Simulation summary

According to PBE, the (112̄0) facet of trigonal PtSeTe (P3m1, #156) (film thickness 3.9 Å) (remark: doubtful: it includes the strain energy of another functional's geometry) has a surface energy σ of 0.66 J/m^2.